When Cs2TaBr4F2 [C2/m] is calculated with r2SCAN+rVV10, the shortest Ta–F distance is 1.91 Å, the shortest Ta–Br distance is 2.60 Å and the shortest Cs–F distance is 3.25 Å.